Simulation summary

## a free-standing (111) film of 5 cation layers cut from monoclinic (P21/c) HfO2, with 1 HF taken up on each face per 49 Å² cell
r2SCAN+rVV10 results
remark: not checked against measurements
surface energy σ (mean of both faces, relative to the crystal and free HF at 0 K): 0.93 J/m2
total energy referenced to the bulk monoclinic (P21/c) crystal and isolated HF molecules at T = 0 K: 282.9 meV per cation
binding energy per adsorbed HF relative to the pristine film (negative for favorable binding): -2.417 eV